crystal; space group; system; theory; average volume per atom [Å³/atom]
Zr4Mn3Rh; P4/mmm; -; PBEsol; 16.0
monoclinic Sn3Pb3S2Te4; Pm, no. 6; -; BEEF-vdW; 33.2
rhombohedral NbVRu3Ge2; R3m, no. 160; 1 + 1 superlattice; PET-OMat-S (machine-learned potential); 15.4
orthorhombic ZnIn2GeAs2P2; Fmm2, no. 42; 1 + 1 superlattice; HSE06; 24.1
orthorhombic ordered Nb2Co2In0.5Ga0.5; Pmc2_1, no. 26; 2 + 2 superlattice; r2SCAN; 14.7
GdLuTi4Ir4; P4/mmm; 1 + 1 superlattice; r2SCAN; 19.1
tetragonal Ta2V; P4/mmm, no. 123; -; PBEsol; 16.1
tetragonal BaPtSnGe2; I4mm, no. 107; -; PBEsol; 22.9
monoclinic PdCuTe2Se2; P2/m, no. 10; 1 + 1 superlattice; HSE06; 21.6
tetragonal Zr2CN; P4/mmm, no. 123; 1 + 1 superlattice; PBEsol; 12.3
Hf3Zr3FeSe2; P31m; 2 + 2 superlattice; PBEsol; 18.4
trigonal AlSiP; P3m1, no. 156; -; PBEsol; 20.5